Computed values

Task: estimate the r²SCAN+D4 result for the (100) surface of SrCdSi3 in I4mm (9.3 Å film).
Answer: vacuum work function 3.55 eV

Task: estimate the PBE result for ilmenite-type NaNbO3.
Answer: second-order elastic constant C44 24.95 GPa, ν_H 0.288, polycrystalline P-wave velocity 5.572 km s⁻¹, transverse elastic wave velocity in the polycrystal 3.039 km s⁻¹ and θ_D from the mean sound velocity 426.1 K

Task: estimate the PBE result for N_S (6-fold site) in GeRb2S3 in No. 12 (with 5.56% nitrogen).
Answer: a 13.62 Å, unit cell dimension b 6.988 Å, c lattice constant 9.861 Å, mean distance between the dopant and the closest atom 1.816 Å and relative variation of the volume per atom -1.847 %

Task: estimate the PBE0@PBE result for AlO3Y in No. 155.
Answer: calculated widest DOS gap near the Fermi level E_F 6.723 eV and calculated E_LUMO − E_HOMO 6.723 eV